Computed values

Rh(CH3C(O)CC(CH3)O)(CO)2 adsorbed on Al/Rh-terminated RhAl(110) / r2SCAN+rVV10//rev-vdW-DF2 (remark: the same calculation in rev-vdW-DF2 missed its lab check) / formation energy taking Rh(s), CH4(g), H2O(g) and H2(g) as the reference states 8.12 eV
chlorine substituting for oxygen in amorphous indium gallium zinc oxide (In:Ga:Zn = 3:1:1), O site, pre-defect bonds to In of 2.06/2.06/2.17 Å, EF = EC, vs. ½Cl2 and ½O2 / DD-PBE0 (remark: a learned potential made the glass; not checked against measurements; one site in one model; includes a lasting rearrangement of the glass) / defect formation energy E^f[X^q] for q = -1 1.81 eV
RhO adsorbate on Rh(211) / RPBE//rev-vdW-DF2 (remark: the same calculation in rev-vdW-DF2 missed its lab check) / formation energy E_f with respect to solid rhodium and gaseous H2O and H2 0.63 eV
(CH3)3CN adsorbate on Mo(110) / RPBE//rev-vdW-DF2 (remark: the same calculation in rev-vdW-DF2 missed its lab check) / formation energy relative to CH4(g), NH3(g) and H2(g) 2.51 eV
Ir(hfac)(CO) adsorbed on Ir(211), hfac: hexafluoroacetylacetonate / optB88-vdW//rev-vdW-DF2 (remark: the same calculation in rev-vdW-DF2 missed its lab check) / ΔE_form, energy zero set by solid Ir and CH4, H2O, HF and H2 gases 8.51 eV
CH3C(CH2)NH adsorbed on Cu(111) / optB88-vdW//rev-vdW-DF2 (remark: the same calculation in rev-vdW-DF2 missed its lab check) / formation energy relative to CH4(g), NH3(g) and H2(g) 2.82 eV
CH3C(CH)CH2 adsorbate on the Al/Sc-terminated Al3Sc(111) facet / RPBE//rev-vdW-DF2 (remark: the same calculation in rev-vdW-DF2 missed its lab check) / reaction energy of formation from gaseous CH4 and gaseous H2 4.39 eV
C2 adsorbed on Ru(0001) already carrying 3.9 CN adsorbates per square nanometre, simulation cell of 1.02 nm² in the surface plane / optB88-vdW//rev-vdW-DF2 (remark: the same calculation in rev-vdW-DF2 missed its lab check on clean surfaces) / reaction energy of formation from gaseous CH4 and gaseous H2 3.69 eV / ΔE_ads relative to the clean surface (positive = weaker adsorption) 0.65 eV